Simulation summary

Within DFT-r2SCAN, the Sr-Cu-In compound SrCuIn [C2/m] is found to have an electric field gradient V$_{zz}$ at Sr of 1.97 ×10²¹ V/m², a η$_Q$(Sr) of 0.13, an unsigned quadrupole coupling constant (QCC) of Sr of 14.5 MHz, a highest zero-field quadrupole resonance frequency of the Sr nuclei of 2.41 MHz, an electric field gradient V$_{zz}$ at Cu of -3.21 ×10²¹ V/m² and a η$_Q$(Cu) of 0.98. Within DFT-r2SCAN, the Nb-Ni-Ru compound Nb$_2$Ni$_2$Ru [P4/mbm] is found to have a Fermi-level density of states of 0.62 per eV per atom. Within DFT-HSE06, SrYAuS$_3$ (strontium yttrium gold sulfide) [Cmcm] is found to have a computed band gap of 2.57 eV. Ca$_4$Ni$_4$Si$_3$ (calcium nickel silicide) [Cmcm] was studied in DFT-r2SCAN, where its small-sphere absorption in water over the 400–700 nm range equals 26 μm²/μm³ and its small-sphere absorption in water over the 700–1350 nm range equals 5.9 μm²/μm³. Within DFT-r2SCAN, Ba$_2$CmReO$_6$ [Fm$\bar{3}$m] is found to have a site-projected magnetic moment of curium of 6.23 μB and a magnetic moment at the Re site of -0.87 μB. ullmannite-type NiSbSe was studied in DFT-r2SCAN, where its small-sphere absorption in water over the 400–700 nm range equals 10 μm²/μm³ and its small-sphere absorption in water over the 700–1350 nm range equals 5.2 μm²/μm³. the Ca-La-Ni compound Ca$_2$La$_3$Ni$_2$ [C2/m] was studied in DFT-r2SCAN, where its CIE L* equals 80, its CIE a* equals 0.00, its CIELAB b* equals 2 and its chroma C* equals 2. Within r2SCAN+rVV10, TlYMgCl$_6$ (thallium yttrium magnesium chloride) [P$\bar{3}$1c] is found to have an unsigned quadrupole coupling constant (QCC) of Mg of 0.563 MHz, a highest zero-field quadrupole resonance frequency of the Mg nuclei of 0.169 MHz, an electric field gradient V$_{zz}$ at Cl of -4.45 ×10²¹ V/m², a η$_Q$(Cl) of 0.22, an unsigned quadrupole coupling constant (QCC) of Cl of 8.80 MHz and a highest zero-field quadrupole resonance frequency of the Cl nuclei of 4.43 MHz.